Calculated properties

* S_1 on Ir(111): r2SCAN+rVV10 d_min(adatom–Ir) at the lowest-energy adsorption site 2.29 Å, height above the topmost atom of the clean surface at the most stable adsorption site 1.71 Å, Bader charge at the lowest-energy site -0.25 e, Hirshfeld spin moment (absolute value) of the adsorbed atom at its global-minimum adsorption site 0.00 μ_B, energy cost of moving from the fcc to the hcp hollow 0.078 eV